Fe4Co2PdNi (P4mm) | DFT-LDA | density of states within about 0.2 eV of the Fermi level: 0.981 states/eV per atom | spin polarisation near the Fermi level: -68.71 % | largest spin moment on one atom: 2.762 μB
NbO2 (I41/amd), +1.5% biaxial strain in the (001) plane | DFT-LDA | density of states within about 0.2 eV of the Fermi level: 0.283 states/eV per atom